## ordered In₀.₅Ga₀.₅S₀.₂₅Te₀.₅Se₀.₂₅ [Pm]
HISS results
remark: doubtful: it includes the strain energy of another functional's geometry
energy of mixing from In2Ga2SSe3 and In2Ga2STe3 in the Pm structure: -3.482 meV/atom